| crystal | space group | system | functional | remark | result |
|---|---|---|---|---|---|
| ordered AlSb₀.₇₅As₀.₂₅ | P4̄3m | W-for-Al substitution (W(Al)), ordered alloy, under the most favorable growth conditions for the defect, Δμ_W = 0 eV and Δμ_Al = -0.48 eV relative to the elemental phases | r²SCAN+rVV10 with HSE06 band edges | not checked against measurements | formation energy at the VBM for charge state +3 3.63 eV; formation energy at the VBM for charge state +2 3.08 eV; formation energy at the VBM for charge state +1 2.77 eV; formation energy at the VBM for charge state 0 3.56 eV; formation energy at the VBM for charge state -1 5.13 eV; formation energy at the VBM for charge state -2 6.95 eV |
| CuAu-I Ga₀.₅Al₀.₅As | - | Fe interstitial defect (Feᵢ), alloy with ordered site occupancies, growth conditions best suited to forming the defect, μ_Fe − μ_Fe(elemental) = 0 eV | r²SCAN with HSE06 band edges | a lower state may be missing; an unsure finite-size correction; not checked against measurements | formation energy at the VBM for charge state +3 1.30 eV |
| ordered In₀.₅Al₀.₅P | P4̄m2 | Rh-for-Al substitution (Rh(Al)), growth conditions chosen to minimise the dopant's formation energy, chemical potentials of -1.3 eV (Rh) and -1.03 eV (Al) referenced to the elements | r²SCAN with HSE06 band edges | a lower state may be missing; not checked against measurements | formation energy at the VBM for charge state +1 1.85 eV; formation energy at the VBM for charge state 0 2.45 eV; formation energy with the Fermi level at midgap 2.45 eV |
| 3R-MoS₂ | R3m | Ag-for-Mo substitution (Ag(Mo)), growth conditions chosen to minimise the dopant's formation energy, chemical potentials of -0.12 eV (Ag) and -2.82 eV (Mo) referenced to the elements | r²SCAN+rVV10 with HSE06 band edges | an unsure finite-size correction; not checked against measurements | formation energy at the VBM for charge state -4 9.41 eV |
| Pb₂ZrTiO₆ | R3m | Ag interstitial defect (Agᵢ), dopant-favourable growth limit, μ_Ag − μ_Ag(elemental) = 0 eV | r²SCAN with HSE06 band edges | a lower state may be missing; not converged with the cell's size; not checked against measurements | formation energy at the VBM for charge state 0 4.41 eV |
| stibnite (Sb₂S₃) | - | vanadium-for-Sb substitution, 4c Wyckoff site, 5 S neighbors at an average of 2.70 Å, chemical potentials referenced to the elemental phases (Δμ_i = 0) | HSE | a hybrid suits this metal reservoir poorly; not checked against measurements | formation energy at the VBM for charge state -3 1.85 eV |
| ferroelectric LiNbO₃ | R3c | vanadium-for-Nb substitution, growth conditions chosen to minimise the dopant's formation energy, chemical potentials of -6.32 eV (V) and -7.45 eV (Nb) referenced to the elements | r²SCAN with HSE06 band edges | not checked against measurements | formation energy at the VBM for charge state +4 -4.04 eV; formation energy at the VBM for charge state +3 -3.04 eV; formation energy at the VBM for charge state +2 -1.89 eV; formation energy at the VBM for charge state 0 0.56 eV; formation energy at the VBM for charge state -1 4.10 eV; formation energy at the VBM for charge state -2 7.88 eV |
| ZrSiO₄ | I4₁/amd | Ti interstitial defect (Tiᵢ), Δμ_i = 0 for all elements, relative to the elemental phases | HSE | a lower state may be missing; a hybrid suits this metal reservoir poorly; not checked against measurements | formation energy at the VBM for charge state 0 4.31 eV; formation energy at the VBM for charge state -1 10.18 eV; formation energy at the VBM for charge state -2 16.49 eV |